Calculated properties

interstitial F at the coincidence interface of Si-terminated CoSi2(111) with bcc Ta(110), one solute atom per 1.22 nm², matched at 5:8 surface cells, rotated by 24.7°, Ta strained by 0.5% and -1.5% by r2SCAN (remark: not checked against measurements; an idealized interface, with no sites tried inside the Ta) => segregation energy from its most stable form, which pushes one Co off its site into an interstice, in bulk CoSi2 (negative if bound) (most stable site) -1.15 eV